formula; symmetry; system; theory; remark; result
InNi₆As; P4/mmm, No. 123; (100) in-plane biaxial strain of +1.2%; GGA-PBE; -; "elastic strain energy 1.837 meV per atom; ⟨σ_∥⟩ (tension positive) 2.056 GPa"
WNbO₄; Cmmm, No. 65; (001) in-plane biaxial strain of -2.4%; GGA-PBE; -; V/N 11.4 Å3/atom
Ga₄PAsSb₂; P1, No. 1; P1-ordered, unlike-pair fraction 58%; DFT-LDA; -; E_form -0.22 eV per atom
ordered W₀.₅Mo₀.₅Co₃; P-6m2, No. 187; (11-20) in-plane biaxial strain of +0.8%; GGA-PBE; -; "lattice parameter a 5.126 angstrom; c-axis length 4.120 angstrom; ρ 11.29 g/cm^3; mean NN distance 2.493 angstrom; smallest first-neighbour distance of cobalt 2.465 angstrom; longest Co bond length in the first coordination shell 2.641 angstrom"
ZnCoPb₂S₄; P4/mmm, No. 123; -; DFT-LDA; doubtful; largest on-site spin moment 1.337 μB
WMoO4; P-6m2; -; PBE+D3(BJ); without LO-TO splitting; highest Γ-point phonon frequency 722 cm-1
PbZrSr₂O₆; Fm-3m, No. 225; -; MACE-MPA-0 (machine-learned potential); -; "longitudinal sound speed in the polycrystalline material 6.031 km/s; S-wave velocity of the polycrystalline material 3.255 km/s; Debye temperature derived from elastic moduli 436.6 K"
CrWS₂Se₂; P3m1, No. 156; (0001) in-plane biaxial strain of -2%; PBE+D3(BJ); -; "elastic strain energy 12.14 meV per atom; ⟨σ_∥⟩ (tension positive) -5.455 GPa"
Mg₂BaAs₂; P-3m1, No. 164; at the lattice parameters of BaMg₂P₂; HSE; -; computed energy gap 1.61 eV
TiGe₃O₈; C2/m, No. 12; -; HSE; -; computed energy gap 3.40 eV
ZnHg₂Te₃; C2, No. 5; +1% strain applied along the [100] axis; GGA-PBE; doubtful; "mean high-frequency relative permittivity 13.41; polarization-averaged long-wavelength refractive index 3.662"
Sn₃Sr; Pm-3m, No. 221; -; GGA-PBEsol; -; E_form -0.47 eV per atom